Simulation summary

- CsK2Sb2Br9 (P-3m1): r²SCAN+rVV10 average volume per atom 35.6 Å³ per atom